Computed values

r2SCAN meta-GGA run on CdTiSi2O7 in C2 (remark: doubtful) finished: m_e* = 2.30 m_e